Computed values

Within transition-state theory on rev-vdW-DF2//r2SCAN+rVV10 (no better than guessing on published processes), the initial uptake of isopropoxodimethylaluminium with no inhibitor on Cu2O(100) with 5.6 bridging OH per nm² (a model of copper's native oxide) versus amorphous SiO2 with 4.1 OH per nm² (precursor at 10 Pa) (remark: this method missed its lab check on sticking probabilities; first steps on ideal surfaces, not a film's selectivity; one patch of a glass that a learned potential made; the reference surface relaxed to a lower form; the slab has a lower form; this approach missed its lab check on selectivity; uptake on SiO2 may be too high) is found to have a log₁₀(r(oxidised Cu)/r(SiO2)), T = 150 °C of 0.0, a log₁₀(r(oxidised Cu)/r(SiO2)), T = 250 °C of 0.0 and a log₁₀(r(oxidised Cu)/r(SiO2)), T = 350 °C of 0.0.